DFT results

IrTe2S6 (space group C2/m) by r2SCAN+rVV10 -> V/N 22.8 Å³/atom
Mg4CuAu2 (space group R-3m) by r2SCAN -> V/N 18.4 Å³/atom
CaNbRu2 (space group P4/mmm) by r2SCAN -> V/N 17.6 Å³/atom
Ni3Pd2Pt3 (space group Pmmm) by r2SCAN -> V/N 13.6 Å³/atom
RbBePO4 (rubidium beryllium phosphate) (space group Pna21) by r2SCAN -> V/N 13.3 Å³/atom
Cs2CuVS4 (space group Fddd) by r2SCAN+rVV10 -> V/N 28.6 Å³/atom
Sc2TaAg (space group P4/mmm) by r2SCAN -> V/N 20.0 Å³/atom
ThRuH6 (space group R-3m) by r2SCAN -> V/N 8.5 Å³/atom
Li2IrAgH6 (space group P-3m1) by r2SCAN -> V/N 10.7 Å³/atom
cubic double perovskite Ba2GdRuO6 by r2SCAN -> V/N 14.8 Å³/atom
La7Ta3W4O30 (space group P-1) by r2SCAN -> V/N 13.2 Å³/atom
LiScPaSe4 (space group Imma) by r2SCAN+rVV10 -> V/N 26.6 Å³/atom
La2Pd15Ag2 (space group R-3m) by r2SCAN -> V/N 17.4 Å³/atom
Ca2Zn3 (space group Cmcm) by r2SCAN -> V/N 23.4 Å³/atom
CaInGa6 (space group Pmm2) by r2SCAN -> V/N 20.6 Å³/atom
EuBi2O6 (space group P-31m) by r2SCAN -> V/N 15.4 Å³/atom